DFT results

Calculations on the intrinsic stacking fault on (111) in ZnS (F-43m) (with 2×10²⁰ free electrons per cm³) with r²SCAN (remark: not checked against measurements) yield a fault energy per unit area of 14.3 mJ/m².
Calculations on the quadruple Shockley stacking fault (4SSF) (4,4) on the (0001) plane of hexagonal SiC (No. 186) (4H polytype, Zhdanov notation read towards the Si face) with PBEsol on r2SCAN geometries (remark: not checked against measurements) yield a fault energy per unit area of 15.8 mJ/m².
Calculations on the intrinsic SF on (111) in cubic CdTe (No. 216) (n-type, carrier concentration 2×10²⁰ cm⁻³) with LDA on r2SCAN geometries (remark: not checked against measurements) yield a fault energy per unit area of 15.9 mJ/m².